{"compound": "TiCl2* dissociation to TiCl* + Cl* on the TiN(100) surface exposing both N and Ti", "method": "optB88-vdW//rev-vdW-DF2", "remark": "the same calculation in rev-vdW-DF2 missed its lab check; the saddle has no imaginary mode on a rigid slab", "forward activation barrier from the adsorbed reactant [eV]": 1.61}
{"compound": "the reaction NHN* → N2* + H* on Mo(110)", "method": "optB88-vdW//rev-vdW-DF2", "remark": "the same calculation in rev-vdW-DF2 missed its lab check", "forward activation barrier from the adsorbed reactant [eV]": 1.22}
{"compound": "the reaction CH3CH(CH3)NCCH2* → CH3C(CH3)NCCH2* + H* on Ni/Si-terminated NiSi(111)", "method": "r2SCAN+rVV10//rev-vdW-DF2", "remark": "the same calculation in rev-vdW-DF2 missed its lab check", "forward activation barrier from the adsorbed reactant [eV]": 1.10, "Ea,app (from the gas-phase reactant) [eV]": -1.90}
{"compound": "*CF3C(O)2CHC(CF3)O → *CF2C(O)CHC(CF3)(O)O + *F over Cu(111)", "method": "optB88-vdW//rev-vdW-DF2", "remark": "the same calculation in rev-vdW-DF2 missed its lab check", "forward activation barrier from the adsorbed reactant [eV]": 0.99}
{"compound": "the reaction Mo(CH3C(CH2)(CH3)N)((CH3)3CN)(N(CH3)2)2* → Mo((CH3)3CN)(N(CH3)2)2* + CH3C(CH2)(CH3)N* on Si-terminated Mo3Si(110)", "method": "RPBE//rev-vdW-DF2", "forward activation barrier from the adsorbed reactant [eV]": 1.35}
{"compound": "splitting of chemisorbed Si2H6 into adsorbed SiH3SiH2 and a hydrogen adatom on Si-terminated NbSi2(10-12)", "method": "rev-vdW-DF2", "remark": "this method missed its lab check; it probably has a faster way to split", "forward activation barrier from the adsorbed reactant [eV]": 0.00, "Ea,app (from the gas-phase reactant) [eV]": -0.98}
{"compound": "the reaction BC* → B* + C* on Ir(211)", "method": "RPBE//rev-vdW-DF2", "forward activation barrier from the adsorbed reactant [eV]": 0.71}
{"compound": "formation of CH3C(CH2)2NH2* and H* from CH3C(CH2)(CH3)NH2* on the Mo/N-terminated β-Mo2N(001) slab", "method": "r2SCAN+rVV10//rev-vdW-DF2", "remark": "the same calculation in rev-vdW-DF2 missed its lab check", "forward activation barrier from the adsorbed reactant [eV]": 0.66}
{"compound": "*CHCCHCCH → *CHCCHCC + *H over Ru(0001)", "method": "RPBE//rev-vdW-DF2", "forward activation barrier from the adsorbed reactant [eV]": 0.89}
{"compound": "Ta(CO)3* + CO* formation from Ta(CO)4* on the (10-11) plane of ε-TaN with a terminating N layer", "method": "RPBE//rev-vdW-DF2", "forward activation barrier from the adsorbed reactant [eV]": 0.48}
{"compound": "reaction SiH2Cl2* → SiH2Cl* + Cl* on Si-terminated ZrSi2(021) (axes c < a < b)", "method": "rev-vdW-DF2", "remark": "this method missed its lab check; DFT didn't follow the whole path", "forward activation barrier from the adsorbed reactant [eV]": 0.20, "Ea,app (from the gas-phase reactant) [eV]": -0.26}
{"compound": "the reaction MoH* → Mo* + H* on Si-terminated Mo5Si3(110)", "method": "r2SCAN+rVV10//rev-vdW-DF2", "remark": "the same calculation in rev-vdW-DF2 missed its lab check; the saddle has no imaginary mode on a rigid slab; DFT didn't follow the whole path; the top lies below the separated reactants or products", "forward activation barrier from the adsorbed reactant [eV]": 0.01}